ordered MoSe0.25S0.75Te, isolated sheet | HSE06 (remark: doubtful: it includes the strain energy of another functional's geometry) | alloy formation energy referenced to the corresponding MoSTe and MoSeTe sheets -2.079 meV atom⁻¹